DFT results

According to r2SCAN, monoclinic Zr8C3O2 (C2/m, No. 12) has a single-crystal elastic constant C11 of 296 GPa, a single-crystal elastic constant C12 of 96.8 GPa, a single-crystal elastic constant C13 of 99.4 GPa, a single-crystal elastic constant C22 of 302 GPa, a single-crystal elastic constant C23 of 113 GPa and a single-crystal elastic constant C33 of 315 GPa.

According to r2SCAN, Nb2Cu (Fmmm) has a single-crystal elastic constant C11 of 189 GPa, a single-crystal elastic constant C12 of 120 GPa, a single-crystal elastic constant C13 of 173 GPa, a single-crystal elastic constant C22 of 194 GPa, a single-crystal elastic constant C23 of 147 GPa and a single-crystal elastic constant C33 of 232 GPa.

At the r2SCAN level, monoclinic intermetallic TiPtCu2 (P2_1/m, No. 11) shows a single-crystal elastic constant C11 of 289 GPa, a single-crystal elastic constant C12 of 112 GPa, a single-crystal elastic constant C13 of 133 GPa, a single-crystal elastic constant C22 of 285 GPa, a single-crystal elastic constant C23 of 111 GPa and a single-crystal elastic constant C33 of 286 GPa.

According to r2SCAN, trigonal Tb2O2S (P-3m1, No. 164) has a single-crystal elastic constant C11 of 219 GPa, a single-crystal elastic constant C12 of 95.9 GPa, a single-crystal elastic constant C13 of 81.5 GPa, a single-crystal elastic constant C33 of 212 GPa, a single-crystal elastic constant C44 of 82.9 GPa and a single-crystal elastic constant C14 of 3.7 GPa.